First-principles data

crystal & system & functional & remark & Sr segregation energy relative to the central layer of the film, negative for favorable segregation [eV per Sr] \\
\hline
freestanding (-111)-oriented monoclinic Hf0.5Zr0.5O2 (P21/c) thin film with a thickness of 6 cation layers & Hf and Zr in alternate planes, with 2 H2O taken up on each face, doped with 1 Sr for Hf and 1 O vacancy per 44 Å² cell, dopants in the second cation layer at the face with the higher vacuum level before doping & PBEsol on r2SCAN+rVV10 geometries & the same calculation in r2SCAN+rVV10 missed its lab check & -0.214 \\
free-standing TiO2(110) thin film (rutile, P42/mnm, 6 cation layers) & 1 Sr_Ti and 1 V_O in a bare 2×1 cell of 38 Å², dopants in the first subsurface cation layer & one-shot HSE06 on r2SCAN+rVV10 orbitals and geometries & the same calculation in r2SCAN+rVV10 missed its lab check & -0.308 \\
free-standing (0001) film of 6 cation layers cut from hexagonal (P-3m1) La2O3 & Miller indices for a 3.9 × 3.9 × 6.1 Å cell, 2×2 supercell, unpassivated, 2 Sr_La + 1 V_O per 53 Å² cell, dopants in the subsurface cation layer & r2SCAN on r2SCAN+rVV10 geometries & the same calculation in r2SCAN+rVV10 missed its lab check & -0.002 \\